Crystal & Symmetry & Case & Functional & Remark & Result \\
\hline
amorphous In-Ga-Zn oxide (In:Ga:Zn = 3:1:1) & - & O atom (bonded to 2 In and 1 Zn; 3.83 Å from the defect) at an O vacancy (charge +2; the missing O was bonded to 4 In; nearest metals In at 2.4 Å, Ga at 2.4 Å, In at 2.6 Å, In at 2.7 Å and In at 2.7 Å) & r2SCAN meta-GGA & such values missed their lab check; a learned potential made the glass; the structure isn't a minimum in HSE06 & oxygen-17 quadrupolar coupling C_Q 5.07 MHz; asymmetry parameter of the nuclear quadrupole interaction 0.49 \\
amorphous InGaZnO₄ generated with a cooling rate of 270 K/ps & - & mean spectrum of 8 random O atoms, defect-free, quenched sample 3, 1 eV broadening, energy scale calibrated to ZnO's measured peak & r2SCAN with a full core hole & not checked against measurements; a learned potential made the glass & peak photoabsorption cross section in the single-peaked O K-edge spectrum 0.87 Mb \\
H2 adsorbed on Ir(111) precovered with 16.5 Si per nm² & - & 1.03 nm² cell & r2SCAN+rVV10//rev-vdW-DF2 & the same calculation in rev-vdW-DF2 missed its lab check on clean surfaces; the surface itself rearranges; the layer has a lower arrangement that the search missed; the layer is metastable & surface binding energy of the adsorbate, Eb (negative if bound) 0.00 eV; coverage-induced change in adsorption energy from the clean surface (positive if weaker) 0.06 eV \\
bare ruthenium(0001) & - & reaction Hf(NMe2)4 → C8H23HfN4* + H* (by C-H scission; Hf(NMe2)4 = tetrakis(dimethylamido)hafnium), 1.01 nm² cell & optB88-vdW//r2SCAN+rVV10 & not checked against measurements & ΔE_rxn (separated reactants → adsorbed products) -3.55 eV \\
amorphous oxide of In and Zn in the atomic ratio 1:3 & - & O atom (neighbours In at 2.04 Å (which has 4 O), Zn at 2.13 Å (5 O), Zn at 2.14 Å (5 O), Zn at 2.15 Å (4 O); 2.78 Å from the defect) at an O vacancy holding one H (charge +1; as H on metal; the missing O was bonded to 1 In and 3 Zn; nearest metals In at 1.9 Å, Zn at 2.0 Å, Zn at 2.0 Å, Zn at 2.3 Å and Zn at 3.4 Å) & HSE06 ΔSCF on r2SCAN geometries & not checked against measurements; a learned potential made the glass; includes a lasting rearrangement of the glass; without the cell's charged background, about 0.2 eV higher per unit of positive charge & ΔBE(O 1s) relative to the O mean in the defect-free film 0.18 eV \\
atomic Cl adlayer on the Si-terminated ZrSi₂(021) surface (c < a < b) & - & 0.92 nm² cell & rev-vdW-DF2 & the surface itself rearranges; lies above a mixture of thinner and denser layers in rev-vdW-DF2 & work function of the adsorbate-covered surface at 7.6 per nm² 5.21 eV; average net Bader charge on each adsorbate at 7.6 nm^-2 -0.70 e \\
a-SiO₂ functionalized with OH at 4.1 groups/nm² & - & N atom (in C2H6NSn; bonded to 2 C and Sn) of the adsorbed product of the step O-H* + (O)2Sn(NMe2)2* → (O)3Sn(NMe2)* + HNMe2 (earlier: Sn(NMe2)4 binds at O-H and loses NMe2 as HNMe2, then the grafted group loses NMe2 as HNMe2 to another O-H), coverage 0.69 per nm² & HSE06 ΔSCF on r2SCAN+rVV10 geometries & its lab check passed, but had no case like this; one small patch, and a learned potential made the glass; the surface is metastable, as it has a lower form; the product may have lower forms & EB(N 1s) (adsorbate-free surface E_vac = 0, calibrated to one experimental line) 404.44 eV \\
AuAl & P21/m & Al on Au's site paired with one Au vacancy, cell with β = 92° & r2SCAN meta-GGA & this method missed its lab check on diffusion in compounds; a lower path may exist; the path runs obliquely to this direction & Em across (100) 1.34 eV; Ea for diffusion across (100) (formation + migration), stoichiometric crystal at 300 °C 2.79 eV; Em referenced to the lowest metastable state on the pathway across (100) 1.30 eV; Em across (001) 1.34 eV; Ea for diffusion across (001) (formation + migration), stoichiometric crystal at 300 °C 2.79 eV; Em referenced to the lowest metastable state on the pathway across (001) 1.30 eV \\
titanium carbide (TiC) & #225 & substitutional Au on the Ti site (Au_Ti), rich limits set by the pure elements or spontaneous vacancies, ignoring other compounds & PBEsol on r2SCAN geometries & not checked against measurements & defect formation energy of dissolved Au, Ti-rich chemical potentials, bulk Au reference 5.72 eV; defect formation energy of dissolved Au, C-rich chemical potentials, bulk Au reference 5.05 eV \\
aqueous oxidation of the Si-Si bond of SiH3-SiH3 (a cluster model of silicon) by H2O2 with H3O⁺ & - & 3 further explicit waters, etchant at 1 mol/L, its parts already together, one-step oxidation & r2SCAN-D4/SMD//B3LYP-D4 & this method missed its lab check & Gibbs free energy of association of the separated reactants into the reactant complex at 25 °C 27.8 kJ mol⁻¹; Gibbs energy of the transition state relative to the separated reactants (2 Si-O bonds form, Si-Si breaks, O-O breaks and 3 H transfers, 25 °C) 82.5 kJ/mol; free energy of the product complex with respect to the isolated reactants at 25 °C -476.8 kJ mol⁻¹ \\
cobalt (Co) & #194 & freestanding (101̄0) thin film (t = 1.06 nm), 10 atomic layers, both faces Co-terminated and cut 0.71 Å above the next layer, 300 K, current along [1-210] & r2SCAN on rescaled PBEsol geometries & not checked against measurements & ballistic conductance per unit width 16.5 G₀/nm; ballistic electrical conductance divided by cross-section area 1.19 ×10¹⁵ S/m²; ballistic conductance per unit area normalised by its bulk value 1.12; conductivity ratio σ/σ_bulk assuming equal, constant relaxation times 1.11; percentage of ballistic conductance carried by majority-spin electrons 49 % \\
Rh(CH₃)F₅/RhAl(110) with mixed Al/Rh termination & - & - & rev-vdW-DF2 & some starts fell apart, so it may be short-lived & net charge of the adsorbed species by Bader analysis -1.84 e; adsorption-induced work function shift Δφ for a surface area of 1.01 nm² per adsorbate 1.41 eV; harmonic ν_max of the adsorbate 3077 cm^-1 \\